Computed values

r²SCAN predicts that PbLu2O4 [Cmcm] has a density ρ of 10.17 g/cm³, an energy relative to competing phases of 120 meV atom⁻¹ and a cohesive energy (E_coh) of 6.26 eV/atom.
r²SCAN+U predicts that AlCrO₄ [Cmcm] has a density ρ of 3.69 g/cm³ and an energy relative to competing phases of 129 meV atom⁻¹.